DFT results

Calculations on a F–Zn defect pair (F(i)–Zn(Ga)) in GaN (charge -1, spin 1/2, about Cs symmetry, nucleus: Ga with 4 N at 1.89 to 1.96 Å, 1.89 Å from the atom with the most spin) with HSE06 (remark: the isotropic part lacks core polarization) yield a ⁶⁹Ga principal hyperfine coupling constant (smallest in magnitude) of -97.7 MHz, a ⁶⁹Ga A-tensor eigenvalue of intermediate magnitude of -105 MHz and a largest-magnitude principal value of the ⁶⁹Ga hyperfine tensor of -106 MHz.